{"formula": "RuI2Br", "sg": "No. 40", "case": "Mössbauer signal from 99Ru nuclei", "xc": "r2SCAN+rVV10", "isomer shift against Ru metal (Ru) [mm/s]": -0.74, "quadrupole coupling (Ru) [mm/s]": 0.25, "field gradient Vzz (Ru) [×10²¹ V/m²]": 3.24, "field gradient's asymmetry (Ru)": 0.58}
{"formula": "CuRu2MgY4", "sg": "No. 166", "case": "Mössbauer signal from 99Ru nuclei", "xc": "r2SCAN meta-GGA", "isomer shift against Ru metal (Ru) [mm/s]": 0.04, "quadrupole coupling (Ru) [mm/s]": -0.05, "field gradient Vzz (Ru) [×10²¹ V/m²]": -0.64, "field gradient's asymmetry (Ru)": 0.00}
{"formula": "Ta3RuSe8", "sg": "No. 44", "case": "Mössbauer signal from 99Ru nuclei", "xc": "r2SCAN+rVV10", "isomer shift against Ru metal (Ru) [mm/s]": -0.55, "quadrupole coupling (Ru) [mm/s]": -0.21, "field gradient Vzz (Ru) [×10²¹ V/m²]": -2.74, "field gradient's asymmetry (Ru)": 0.76}
{"formula": "RuNi2Nb2", "sg": "No. 127", "case": "Mössbauer signal from 99Ru nuclei", "xc": "r2SCAN meta-GGA", "isomer shift against Ru metal (Ru) [mm/s]": -0.11, "quadrupole coupling (Ru) [mm/s]": 0.38, "field gradient Vzz (Ru) [×10²¹ V/m²]": 4.96, "field gradient's asymmetry (Ru)": 0.00}
{"formula": "Al8Ru", "sg": "No. 139", "case": "Mössbauer signal from 99Ru nuclei", "xc": "r2SCAN meta-GGA", "isomer shift against Ru metal (Ru) [mm/s]": -0.31, "quadrupole coupling (Ru) [mm/s]": 0.16, "field gradient Vzz (Ru) [×10²¹ V/m²]": 2.07, "field gradient's asymmetry (Ru)": 0.00}
{"formula": "Ru6W2B", "sg": "No. 225", "case": "Mössbauer signal from 99Ru nuclei", "xc": "r2SCAN meta-GGA", "isomer shift against Ru metal (Ru) [mm/s]": -0.03, "quadrupole coupling (Ru) [mm/s]": -0.35, "field gradient Vzz (Ru) [×10²¹ V/m²]": -4.50, "field gradient's asymmetry (Ru)": 0.00}
{"formula": "Ru2MgLaGe2", "sg": "No. 99", "case": "Mössbauer signal from 99Ru nuclei", "xc": "r2SCAN meta-GGA", "isomer shift against Ru metal (Ru) [mm/s]": -0.47, "quadrupole coupling (Ru) [mm/s]": 0.38, "field gradient Vzz (Ru) [×10²¹ V/m²]": 4.85, "field gradient's asymmetry (Ru)": 0.29}
{"formula": "WNi2Ru", "sg": "P4/mmm", "case": "99Ru Mössbauer spectrum", "xc": "r2SCAN meta-GGA", "isomer shift against Ru metal (Ru) [mm/s]": 0.04, "quadrupole coupling (Ru) [mm/s]": -0.29, "field gradient Vzz (Ru) [×10²¹ V/m²]": -3.78, "field gradient's asymmetry (Ru)": 0.00}
{"formula": "Sc4Co2RuSn", "sg": "R-3m", "case": "99Ru Mössbauer spectrum", "xc": "r2SCAN meta-GGA", "isomer shift against Ru metal (Ru) [mm/s]": 0.12, "quadrupole coupling (Ru) [mm/s]": 0.42, "field gradient Vzz (Ru) [×10²¹ V/m²]": 5.44, "field gradient's asymmetry (Ru)": 0.00}
{"formula": "Ru2MgTlO8", "sg": "No. 12", "case": "Mössbauer signal from 99Ru nuclei", "xc": "r2SCAN meta-GGA", "isomer shift against Ru metal (Ru) [mm/s]": 0.58, "quadrupole coupling (Ru) [mm/s]": -0.17, "field gradient Vzz (Ru) [×10²¹ V/m²]": -2.14, "field gradient's asymmetry (Ru)": 0.85}
{"formula": "RuPdPt6", "sg": "P4/mmm", "case": "99Ru Mössbauer spectrum", "xc": "r2SCAN meta-GGA", "isomer shift against Ru metal (Ru) [mm/s]": -0.39, "quadrupole coupling (Ru) [mm/s]": 0.11, "field gradient Vzz (Ru) [×10²¹ V/m²]": 1.43, "field gradient's asymmetry (Ru)": 0.52}
{"formula": "Ti3RuSe6", "sg": "R-3", "case": "99Ru Mössbauer spectrum", "xc": "r2SCAN meta-GGA", "isomer shift against Ru metal (Ru) [mm/s]": -0.74, "quadrupole coupling (Ru) [mm/s]": 0.12, "field gradient Vzz (Ru) [×10²¹ V/m²]": 1.51, "field gradient's asymmetry (Ru)": 0.00}
{"formula": "RuInF6", "sg": "No. 148", "case": "Mössbauer signal from 99Ru nuclei", "xc": "r2SCAN meta-GGA", "isomer shift against Ru metal (Ru) [mm/s]": -0.79, "quadrupole coupling (Ru) [mm/s]": 1.59, "field gradient Vzz (Ru) [×10²¹ V/m²]": 20.6, "field gradient's asymmetry (Ru)": 0.00}
{"formula": "Cs2RuNO5C2Cl3", "sg": "No. 2", "case": "Mössbauer signal from 99Ru nuclei", "xc": "r2SCAN meta-GGA", "isomer shift against Ru metal (Ru) [mm/s]": -0.29, "quadrupole coupling (Ru) [mm/s]": 0.26, "field gradient Vzz (Ru) [×10²¹ V/m²]": 3.31, "field gradient's asymmetry (Ru)": 0.64}
{"formula": "RuFeO4", "sg": "No. 14", "case": "Mössbauer signal from 99Ru nuclei", "xc": "r2SCAN meta-GGA", "isomer shift against Ru metal (Ru) [mm/s]": 0.03, "quadrupole coupling (Ru) [mm/s]": -0.43, "field gradient Vzz (Ru) [×10²¹ V/m²]": -5.59, "field gradient's asymmetry (Ru)": 0.31}
{"formula": "SnRu2La5", "sg": "No. 140", "case": "Mössbauer signal from 99Ru nuclei", "xc": "r2SCAN meta-GGA", "isomer shift against Ru metal (Ru) [mm/s]": 0.21, "quadrupole coupling (Ru) [mm/s]": -0.16, "field gradient Vzz (Ru) [×10²¹ V/m²]": -2.11, "field gradient's asymmetry (Ru)": 0.42}
{"formula": "Ti2RuGe2", "sg": "P4/mbm", "case": "99Ru Mössbauer spectrum", "xc": "r2SCAN meta-GGA", "isomer shift against Ru metal (Ru) [mm/s]": -0.40, "quadrupole coupling (Ru) [mm/s]": -0.16, "field gradient Vzz (Ru) [×10²¹ V/m²]": -2.04, "field gradient's asymmetry (Ru)": 0.00}
{"formula": "PtPdRuNb", "sg": "No. 47", "case": "Mössbauer signal from 99Ru nuclei", "xc": "r2SCAN meta-GGA", "isomer shift against Ru metal (Ru) [mm/s]": -0.23, "quadrupole coupling (Ru) [mm/s]": -0.30, "field gradient Vzz (Ru) [×10²¹ V/m²]": -3.87, "field gradient's asymmetry (Ru)": 0.60}
{"formula": "RuBa2H6", "sg": "No. 225", "case": "Mössbauer signal from 99Ru nuclei", "xc": "r2SCAN meta-GGA", "isomer shift against Ru metal (Ru) [mm/s]": -0.22, "quadrupole coupling (Ru) [mm/s]": 0.00}
{"formula": "RuFeYP2", "sg": "No. 119", "case": "Mössbauer signal from 99Ru nuclei", "xc": "r2SCAN meta-GGA", "isomer shift against Ru metal (Ru) [mm/s]": -0.31, "quadrupole coupling (Ru) [mm/s]": 0.09, "field gradient Vzz (Ru) [×10²¹ V/m²]": 1.17, "field gradient's asymmetry (Ru)": 0.00}
{"formula": "La8RuAg2", "sg": "C2/m", "case": "99Ru Mössbauer spectrum", "xc": "r2SCAN meta-GGA", "isomer shift against Ru metal (Ru) [mm/s]": 0.18, "quadrupole coupling (Ru) [mm/s]": 1.14, "field gradient Vzz (Ru) [×10²¹ V/m²]": 14.7, "field gradient's asymmetry (Ru)": 0.77}
{"formula": "Zn2RuLa2", "sg": "No. 12", "case": "Mössbauer signal from 99Ru nuclei", "xc": "r2SCAN meta-GGA", "isomer shift against Ru metal (Ru) [mm/s]": 0.05, "quadrupole coupling (Ru) [mm/s]": -1.02, "field gradient Vzz (Ru) [×10²¹ V/m²]": -13.1, "field gradient's asymmetry (Ru)": 0.44}
{"formula": "RuTa2Hf2", "sg": "No. 139", "case": "Mössbauer signal from 99Ru nuclei", "xc": "r2SCAN meta-GGA", "isomer shift against Ru metal (Ru) [mm/s]": -0.11, "quadrupole coupling (Ru) [mm/s]": -0.38, "field gradient Vzz (Ru) [×10²¹ V/m²]": -4.87, "field gradient's asymmetry (Ru)": 0.00}
{"formula": "Ir3RuFe", "sg": "No. 12", "case": "Mössbauer signal from 99Ru nuclei", "xc": "r2SCAN meta-GGA", "isomer shift against Ru metal (Ru) [mm/s]": -0.14, "quadrupole coupling (Ru) [mm/s]": 0.08, "field gradient Vzz (Ru) [×10²¹ V/m²]": 1.04, "field gradient's asymmetry (Ru)": 0.08}